Computed values

According to r²SCAN, YRh2Al9 [I4_1/amd] has a ratio of absorption cross-section to particle volume for a small sphere suspended in water at wavelengths of 400 to 700 nm of 12 μm²/μm³ and a ratio of absorption cross-section to particle volume for a small sphere suspended in water at wavelengths of 700 to 1350 nm of 4.1 μm²/μm³. According to r²SCAN, Pd7GaP2 [I4/mmm] has a ratio of absorption cross-section to particle volume for a small sphere suspended in water at wavelengths of 400 to 700 nm of 18 μm²/μm³ and a ratio of absorption cross-section to particle volume for a small sphere suspended in water at wavelengths of 700 to 1350 nm of 4.1 μm²/μm³. According to r2SCAN+rVV10, NaCl-type TbBi has a ratio of absorption cross-section to particle volume for a small sphere suspended in water at wavelengths of 400 to 700 nm of 12 μm²/μm³ and a ratio of absorption cross-section to particle volume for a small sphere suspended in water at wavelengths of 700 to 1350 nm of 4.7 μm²/μm³. At the r2SCAN+rVV10 level, NdSb2 [Cmce] shows a ratio of absorption cross-section to particle volume for a small sphere suspended in water at wavelengths of 400 to 700 nm of 16 μm²/μm³ and a ratio of absorption cross-section to particle volume for a small sphere suspended in water at wavelengths of 700 to 1350 nm of 6.1 μm²/μm³. At the r²SCAN level, BaPt6Si4 [P1] shows a ratio of absorption cross-section to particle volume for a small sphere suspended in water at wavelengths of 400 to 700 nm of 17 μm²/μm³ and a ratio of absorption cross-section to particle volume for a small sphere suspended in water at wavelengths of 700 to 1350 nm of 5.4 μm²/μm³. At the r2SCAN+rVV10 level, Sb2Se [C2/m] shows a ratio of absorption cross-section to particle volume for a small sphere suspended in water at wavelengths of 400 to 700 nm of 14 μm²/μm³ and a ratio of absorption cross-section to particle volume for a small sphere suspended in water at wavelengths of 700 to 1350 nm of 5.3 μm²/μm³. According to r²SCAN, MgPd2Pt4 [C2/m] has a ratio of absorption cross-section to particle volume for a small sphere suspended in water at wavelengths of 400 to 700 nm of 13 μm²/μm³ and a ratio of absorption cross-section to particle volume for a small sphere suspended in water at wavelengths of 700 to 1350 nm of 2.7 μm²/μm³. At the r²SCAN level, BaRhIn [Pnma] shows a ratio of absorption cross-section to particle volume for a small sphere suspended in water at wavelengths of 400 to 700 nm of 18 μm²/μm³ and a ratio of absorption cross-section to particle volume for a small sphere suspended in water at wavelengths of 700 to 1350 nm of 5.5 μm²/μm³. At the r²SCAN level, V6NiSb [Pm-3] shows a ratio of absorption cross-section to particle volume for a small sphere suspended in water at wavelengths of 400 to 700 nm of 12 μm²/μm³ and a ratio of absorption cross-section to particle volume for a small sphere suspended in water at wavelengths of 700 to 1350 nm of 2.5 μm²/μm³. According to r²SCAN, YRu2RhC [P4/mmm] has a ratio of absorption cross-section to particle volume for a small sphere suspended in water at wavelengths of 400 to 700 nm of 11 μm²/μm³ and a ratio of absorption cross-section to particle volume for a small sphere suspended in water at wavelengths of 700 to 1350 nm of 5.6 μm²/μm³. At the r²SCAN level, ScPd3Ga3 [R-3] shows a ratio of absorption cross-section to particle volume for a small sphere suspended in water at wavelengths of 400 to 700 nm of 14 μm²/μm³ and a ratio of absorption cross-section to particle volume for a small sphere suspended in water at wavelengths of 700 to 1350 nm of 3.7 μm²/μm³. At the r²SCAN level, Ti2TaSi2 [P4/mbm] shows a ratio of absorption cross-section to particle volume for a small sphere suspended in water at wavelengths of 400 to 700 nm of 14 μm²/μm³ and a ratio of absorption cross-section to particle volume for a small sphere suspended in water at wavelengths of 700 to 1350 nm of 5.1 μm²/μm³. At the r²SCAN level, Ti8FeCu3 [P4/mmm] shows a ratio of absorption cross-section to particle volume for a small sphere suspended in water at wavelengths of 400 to 700 nm of 13 μm²/μm³ and a ratio of absorption cross-section to particle volume for a small sphere suspended in water at wavelengths of 700 to 1350 nm of 3.9 μm²/μm³. According to r²SCAN, Nb3BAs [Cmcm] has a ratio of absorption cross-section to particle volume for a small sphere suspended in water at wavelengths of 400 to 700 nm of 13 μm²/μm³ and a ratio of absorption cross-section to particle volume for a small sphere suspended in water at wavelengths of 700 to 1350 nm of 4.8 μm²/μm³. At the r²SCAN level, Sr2Pt2In [Immm] shows a ratio of absorption cross-section to particle volume for a small sphere suspended in water at wavelengths of 400 to 700 nm of 24 μm²/μm³ and a ratio of absorption cross-section to particle volume for a small sphere suspended in water at wavelengths of 700 to 1350 nm of 8.4 μm²/μm³. At the r²SCAN level, Ti2CrIn [P4/mmm] shows a ratio of absorption cross-section to particle volume for a small sphere suspended in water at wavelengths of 400 to 700 nm of 8.9 μm²/μm³ and a ratio of absorption cross-section to particle volume for a small sphere suspended in water at wavelengths of 700 to 1350 nm of 3.8 μm²/μm³. According to r²SCAN, Ca2Au3In [Fmmm] has a ratio of absorption cross-section to particle volume for a small sphere suspended in water at wavelengths of 400 to 700 nm of 28 μm²/μm³ and a ratio of absorption cross-section to particle volume for a small sphere suspended in water at wavelengths of 700 to 1350 nm of 10 μm²/μm³. At the r²SCAN level, La2Pd3CuAs4 [P-4m2] shows a ratio of absorption cross-section to particle volume for a small sphere suspended in water at wavelengths of 400 to 700 nm of 15 μm²/μm³ and a ratio of absorption cross-section to particle volume for a small sphere suspended in water at wavelengths of 700 to 1350 nm of 8.6 μm²/μm³. At the r²SCAN level, LiMgPdSb [F-43m] shows a ratio of absorption cross-section to particle volume for a small sphere suspended in water at wavelengths of 400 to 700 nm of 7.0 μm²/μm³ and a ratio of absorption cross-section to particle volume for a small sphere suspended in water at wavelengths of 700 to 1350 nm of 3.5 μm²/μm³. According to r²SCAN, CoN [F-43m] has a ratio of absorption cross-section to particle volume for a small sphere suspended in water at wavelengths of 400 to 700 nm of 14 μm²/μm³ and a ratio of absorption cross-section to particle volume for a small sphere suspended in water at wavelengths of 700 to 1350 nm of 3.2 μm²/μm³. At the r²SCAN level, Y6Zn2Sb [Immm] shows a ratio of absorption cross-section to particle volume for a small sphere suspended in water at wavelengths of 400 to 700 nm of 23 μm²/μm³ and a ratio of absorption cross-section to particle volume for a small sphere suspended in water at wavelengths of 700 to 1350 nm of 6.2 μm²/μm³. At the r²SCAN level, Sc2AgSi2 [P4/mbm] shows a ratio of absorption cross-section to particle volume for a small sphere suspended in water at wavelengths of 400 to 700 nm of 16 μm²/μm³ and a ratio of absorption cross-section to particle volume for a small sphere suspended in water at wavelengths of 700 to 1350 nm of 7.1 μm²/μm³. According to r²SCAN, V2CrAl [P4/mmm] has a ratio of absorption cross-section to particle volume for a small sphere suspended in water at wavelengths of 400 to 700 nm of 7.9 μm²/μm³ and a ratio of absorption cross-section to particle volume for a small sphere suspended in water at wavelengths of 700 to 1350 nm of 2.9 μm²/μm³. At the r2SCAN+rVV10 level, Cs3Tl2Br5Cl2 [I4/mmm] shows a ratio of absorption cross-section to particle volume for a small sphere suspended in water at wavelengths of 400 to 700 nm of 6.5 μm²/μm³ and a ratio of absorption cross-section to particle volume for a small sphere suspended in water at wavelengths of 700 to 1350 nm of 18 μm²/μm³. At the r²SCAN level, YbRhB4 [Pbam] shows a ratio of absorption cross-section to particle volume for a small sphere suspended in water at wavelengths of 400 to 700 nm of 14 μm²/μm³ and a ratio of absorption cross-section to particle volume for a small sphere suspended in water at wavelengths of 700 to 1350 nm of 6.3 μm²/μm³. According to r²SCAN, PdPt2Cu6 [R-3m] has a ratio of absorption cross-section to particle volume for a small sphere suspended in water at wavelengths of 400 to 700 nm of 16 μm²/μm³ and a ratio of absorption cross-section to particle volume for a small sphere suspended in water at wavelengths of 700 to 1350 nm of 4.3 μm²/μm³. According to r²SCAN, Ca3Ni4Ga2 [C2/m] has a ratio of absorption cross-section to particle volume for a small sphere suspended in water at wavelengths of 400 to 700 nm of 22 μm²/μm³ and a ratio of absorption cross-section to particle volume for a small sphere suspended in water at wavelengths of 700 to 1350 nm of 5.9 μm²/μm³. According to r²SCAN, Zr2TaAl [Pmmm] has a ratio of absorption cross-section to particle volume for a small sphere suspended in water at wavelengths of 400 to 700 nm of 13 μm²/μm³ and a ratio of absorption cross-section to particle volume for a small sphere suspended in water at wavelengths of 700 to 1350 nm of 4.5 μm²/μm³. At the r²SCAN level, YZr3C2S2 [P3m1] shows a ratio of absorption cross-section to particle volume for a small sphere suspended in water at wavelengths of 400 to 700 nm of 18 μm²/μm³ and a ratio of absorption cross-section to particle volume for a small sphere suspended in water at wavelengths of 700 to 1350 nm of 7.3 μm²/μm³. According to r²SCAN, Sr3Zn3Si2 [Cmcm] has a ratio of absorption cross-section to particle volume for a small sphere suspended in water at wavelengths of 400 to 700 nm of 21 μm²/μm³ and a ratio of absorption cross-section to particle volume for a small sphere suspended in water at wavelengths of 700 to 1350 nm of 6.1 μm²/μm³. According to r²SCAN, V2WFe [Pmma] has a ratio of absorption cross-section to particle volume for a small sphere suspended in water at wavelengths of 400 to 700 nm of 11 μm²/μm³ and a ratio of absorption cross-section to particle volume for a small sphere suspended in water at wavelengths of 700 to 1350 nm of 3.6 μm²/μm³. According to r²SCAN, NbCuGe [Pnma] has a ratio of absorption cross-section to particle volume for a small sphere suspended in water at wavelengths of 400 to 700 nm of 12 μm²/μm³ and a ratio of absorption cross-section to particle volume for a small sphere suspended in water at wavelengths of 700 to 1350 nm of 5.0 μm²/μm³.